Simulation summary

compound; symmetry; case; method; result
tetragonal KGdIr₂Se₆; P4/mmm; +2.4% biaxial strain in the (001) plane, other dimensions held; DFT (PBE); "mean distance to the nearest neighbour 2.695 Å; shortest distance from Se to its first shell of neighbours 2.398 Å; longest distance from Se to its first shell of neighbours 3.493 Å"
monoclinic MgSiO₃; C2/m; +3% biaxial strain in the (100) plane, other dimensions held; DFT-LDA; "mean distance to the nearest neighbour 1.719 Å; shortest distance from Si to its first shell of neighbours 1.608 Å; longest distance from Si to its first shell of neighbours 1.721 Å"
HfSn₂S₃Se₃; -; nanosheet; r2SCAN meta-GGA; "mean distance to the nearest neighbour 2.587 Å; height between the outermost atoms 2.999 Å; lattice constant a 6.502 Å; mean distance from the Hf site to its 3 nearest neighbours 2.510 Å"
TaMo; Cmmm; +2.25% biaxial strain in the (100) plane, other dimensions held; DFT (PBE); "mean distance to the nearest neighbour 2.806 Å; shortest distance from Mo to its first shell of neighbours 2.806 Å; longest distance from Mo to its first shell of neighbours 2.881 Å"
ZrSi5N8; Pm; on the lattice of GeSi5N8; DFT (PBEsol); "mean distance to the nearest neighbour 1.721 Å; mean distance from the Zr site to its 4 nearest neighbours 1.947 Å"
TiMoCN; P3m1; +1% uniaxial strain along [1-100], other dimensions held; DFT (PBE); "mean distance to the nearest neighbour 2.164 Å; shortest distance from Ti to its first shell of neighbours 2.131 Å; longest distance from Ti to its first shell of neighbours 2.245 Å"
beta-Si₃N₄; -; +2.4% biaxial strain in the (0001) plane, other dimensions held; DFT (PBEsol); "mean distance to the nearest neighbour 1.760 Å; shortest distance from Si to its first shell of neighbours 1.759 Å; longest distance from Si to its first shell of neighbours 1.774 Å"
GaSbTe₃; -; nanosheet; DFT (PBEsol); "mean distance to the nearest neighbour 2.875 Å; height between the outermost atoms 6.951 Å; lattice constant a 4.108 Å; mean distance from the Ga site to its 6 nearest neighbours 2.866 Å"
monoclinic TaNbW₂C₄; P2/m; +1% biaxial strain in the (100) plane, other dimensions held; r2SCAN meta-GGA; "mean distance to the nearest neighbour 2.213 Å; shortest distance from W to its first shell of neighbours 2.203 Å; longest distance from W to its first shell of neighbours 2.216 Å"
HfSnSe₄; -; nanosheet, -1% biaxial strain in its plane; DFT (PBEsol); "mean distance to the nearest neighbour 2.667 Å; height between the outermost atoms 3.212 Å; shortest distance from Hf to its first shell of neighbours 2.655 Å; longest distance from Hf to its first shell of neighbours 2.677 Å"
trigonal TiZr₂N₃; P3̄m1; on the lattice of HfZr2N3; DFT (PBE); "mean distance to the nearest neighbour 2.275 Å; mean distance from the Ti site to its 6 nearest neighbours 2.233 Å"
rhombohedral LaBiAl₂O₆; R32; +3% biaxial strain in the (0001) plane, other dimensions held; DFT (PBEsol); "mean distance to the nearest neighbour 2.053 Å; shortest distance from O to its first shell of neighbours 1.949 Å; longest distance from O to its first shell of neighbours 1.965 Å"